Computed values

| Crystal | Symmetry | Method | Average volume per atom [Å³/atom] |
|---|---|---|---|
| CdSnAsSb | R3m | PBEsol | 31 |
| TaWC2 | P-6m2 | r²SCAN | 11 |